First-principles data

Mn2Rh4PtAlB2 [P4/mbm] by r2SCAN meta-GGA → mean atomic volume 12.6 Å3/atom